{"compound": "NO on Cu(111)", "system": "cell cross-section 0.9 nm^2", "method": "optB88-vdW//rev-vdW-DF2", "mean adsorption energy per adsorbate (negative if bound) (14.4 per nm²) [eV]": -1.08, "mean adsorption energy per adsorbate (negative if bound) (17.7 per nm²) [eV]": -0.92}
{"compound": "adlayer of CH3 on Si-terminated IrSi(011) (axes b < a < c)", "system": "cell cross-section 1.57 nm^2", "method": "r²SCAN+rVV10//rev-vdW-DF2", "remark": "not checked against measurements; a forced packing, past saturation", "mean adsorption energy per adsorbate (negative if bound) (11.4 per nm²) [eV]": -1.77, "mean adsorption energy per adsorbate (negative if bound) (12.1 per nm²) [eV]": -1.63}